First-principles data

Calculations on Co2Sb2TeS (space group P21, no. 4) with DFT-HSE06 (remark: doubtful: it includes the strain energy of another functional's geometry) yield an energy relative to the composition-weighted average of CoSbS and CoSbTe in their P21/c forms of 64.06 meV atom⁻¹.